hybrid DFT (HSE06) gives ZnGaAlSeS2Te [P1] an electron effective mass m* of 0.23 m_0.